First-principles data

According to rev-vdW-DF2//r²SCAN+rVV10, fluorinated anatase TiO2(101), with 5.2 terminal F and 5.2 bridging F per nm², after adsorbing 3.4 HF per nm² (in-plane supercell area: 1.16 nm2) (remark: a rebuilt layer, which a real surface needn't reach) has a modification-induced vacuum level shift, measured against the potential deep inside the slab of -0.17 eV.